formula & space group & case & functional & remark & result \\
\hline
tetragonal VRu$_{3}$Si$_{2}$ & P4/mmm & (110) facet, 6.2-Å-thick slab & HSE06 & - & density of states N(E) averaged over approximately E$_{F}$ ± 0.2 eV 0.295 states/eV per atom; degree of spin polarisation around E$_{F}$ -1.67 %; maximum local spin moment 1.577 Bohr magnetons \\
InSbSeTe$_{2}$ & - & neutral Se vacancy in a sheet, supercell size: 35 atoms & HSE06 & doubtful & E$_{vac}$ − E$_{CBM}$ 4.5 eV \\
tetragonal palladous oxide & P4$_{2}$/mmc & neutral Li in an interstitial position, O-rich case, periodic cell with 32 atoms & PBEsol & - & ΔE$_{f}$ -0.5 eV \\
rhombohedral CoCu$_{2}$Al$_{4}$ & R$\bar{3}$m & (11$\bar{2}$0) facet, 5.5-Å-thick slab & PBEsol & - & work function φ 4.4 eV \\
monoclinic FeCoNi$_{10}$ & C2/m & - & MEAM (force field) & - & polycrystalline transverse sound velocity 3.156 km s⁻¹; Debye temperature from elastic constants 471.1 K \\
tetragonal ordered Sc$_{0.625}$Al$_{0.375}$N & P4mm & neutral Al vacancy (site 2 of 2), supercell size: 32 atoms & PBEsol & doubtful & net magnetic moment of the simulation cell (spin only) 0.999 Bohr magnetons \\
Cr5Fe3 & Cmmm & - & SevenNet-l3i5 (machine-learned potential) & - & cell volume per atom 12 A^3/atom \\
trigonal In$_{3}$Ga$_{3}$As$_{2}$Sb$_{4}$ & P3m1 & - & PBE0 & doubtful & computed widest gap in the density of states around E$_{F}$ 0.819 eV; computed gap between the highest occupied and lowest unoccupied levels 0.819 eV \\
monoclinic ordered CaMg$_{5}$Al$_{0.5}$InGa$_{0.5}$ & C2 & - & HSE06 & - & ΔE$_{f}$ -0.1 eV atom⁻¹ \\
hexagonal YHf$_{3}$N$_{4}$ & P6$_{3}$/mmc & - & vdW-DF2 & - & density of states N(E) averaged over approximately E$_{F}$ ± 0.4 eV 0.285 states/eV per atom \\
rhombohedral Ba2LaRuO6 & R-3, rhombohedral & vanadium incorporated on the Ru sublattice, 1 out of 4 & PBEsol & not the ground state & net magnetic moment of the simulation cell (spin only) 9 Bohr magnetons; maximum local spin moment 1.654 Bohr magnetons \\
orthorhombic CsPb$_{2}$Cl$_{5}$ & Immm & neutral Cl vacancy (4-fold site), 32-atom simulation cell, with respect to the elemental phases & HSE06 & doubtful: it includes the strain energy of another functional's geometry & ΔE$_{f}$ 3.3 eV \\